Simulation summary

* trigonal Ca2YTe3 in No. 164: TM average volume per atom 30.3 Å³ per atom
* MgMnSi in P4/nmm: MVS average DOS within approximately ±0.2 eV of the Fermi level 0.544 states/eV per atom, spin polarisation in the vicinity of the Fermi level 1.91 %, largest local magnetic moment (spin contribution) 2.880 μB
* hexagonal NbS in No. 187: SCAN+rVV10 theoretical energy gap 0.00 eV
* Y5AgSe8 in I-4: PBEsol median energy of optical transitions 3.982 eV
* tetragonal Ca4ZnCd in No. 129: PET-MAD-S 1.6 (machine-learned potential) average volume per atom 31.7 Å³ per atom
* tetragonal CoPt4Ni2Cu in No. 99: optPBE-vdW formation energy -0.11 eV per atom
* TiCu2Al in P63/mmc: LAK theoretical energy gap 0.00 eV
* monoclinic Pb7STe6 in No. 12, (001) biaxial strain, ε = +1%: PBEsol strain energy 1.665 meV atom⁻¹, average in-plane stress (σxx + σyy)/2 (tensile > 0) 0.838 GPa
* rhombohedral ScIn3AlN5 in No. 160: SevenNet-0 (machine-learned potential) bulk elastic modulus 130 GPa
* orthorhombic CuNi in No. 51: TM average volume per atom 10.8 Å³ per atom
* trigonal In2AlN2As in No. 156: GAM average volume per atom 18.5 Å³ per atom
* orthorhombic CrTi2HfN4 in No. 65: PBEsol cell parameter a 5.918 Å, lattice constant b 8.479 Å, c 3.048 Å, mass per unit volume 8.299 g/cm3, mean NN distance 2.098 Å, min. Ti–1NN distance 2.121 Å